{"compound": "LiTlO2", "space_group": "#141", "method": "DFT (r2SCAN)", "crystal density [g/cm³]": 8.46, "formation energy ΔE_cp relative to the most competing phases [meV per atom]": 33, "cohesive energy [eV per atom]": 3.57}
{"compound": "K3Nb3O6(BO3)2", "space_group": "#157", "method": "r2SCAN+rVV10", "crystal density [g/cm³]": 3.85, "formation energy ΔE_cp relative to the most competing phases [meV per atom]": 4, "cohesive energy [eV per atom]": 6.28}
{"compound": "Ni3ZnGaSn", "space_group": "P-6m2", "method": "DFT (r2SCAN)", "crystal density [g/cm³]": 7.99, "formation energy ΔE_cp relative to the most competing phases [meV per atom]": 36, "cohesive energy [eV per atom]": 3.84, "DOS(E_F) [per eV per atom]": 0.37}
{"compound": "RaBeCl4", "space_group": "#12", "method": "r2SCAN+rVV10", "crystal density [g/cm³]": 3.83, "cohesive energy [eV per atom]": 4.15}
{"compound": "Tb2TcAl", "space_group": "Fm-3m", "method": "r2SCAN+rVV10", "crystal density [g/cm³]": 8.50, "DOS(E_F) [per eV per atom]": 0.658}
{"compound": "double perovskite Cs2NaScF6", "method": "DFT (r2SCAN)", "crystal density [g/cm³]": 4.33, "formation energy ΔE_cp relative to the most competing phases [meV per atom]": -34, "cohesive energy [eV per atom]": 4.76}
{"compound": "K2Zn2BiP", "space_group": "#25", "method": "r2SCAN+rVV10", "crystal density [g/cm³]": 4.39, "formation energy ΔE_cp relative to the most competing phases [meV per atom]": 47, "cohesive energy [eV per atom]": 2.31}
{"compound": "KAlSiO4", "space_group": "I-4", "method": "DFT (r2SCAN)", "crystal density [g/cm³]": 2.47, "formation energy ΔE_cp relative to the most competing phases [meV per atom]": 29, "cohesive energy [eV per atom]": 5.92, "experimental value": "KAlSiO4 (kalsilite, P63): density 2.6 g/cm³"}
{"compound": "Mo3Si2", "space_group": "#127", "method": "DFT (r2SCAN)", "crystal density [g/cm³]": 8.03, "formation energy ΔE_cp relative to the most competing phases [meV per atom]": 148, "cohesive energy [eV per atom]": 5.50, "DOS(E_F) [per eV per atom]": 0.58, "experimental value": "Mo3Si2 (tetragonal, I4/mcm): density 8.08 g/cm³ (theoretical density)"}
{"compound": "Tl3CuO2", "space_group": "C2/c", "method": "DFT (r2SCAN)", "crystal density [g/cm³]": 8.97, "formation energy ΔE_cp relative to the most competing phases [meV per atom]": 42, "cohesive energy [eV per atom]": 3.23}
{"compound": "MgPd2H2", "space_group": "#139", "method": "DFT (r2SCAN)", "crystal density [g/cm³]": 7.68, "cohesive energy [eV per atom]": 3.18, "DOS(E_F) [per eV per atom]": 0.219}
{"compound": "ThPtGe", "space_group": "#187", "method": "DFT-PBEsol", "crystal density [g/cm³]": 13.20, "DOS(E_F) [per eV per atom]": 0.56}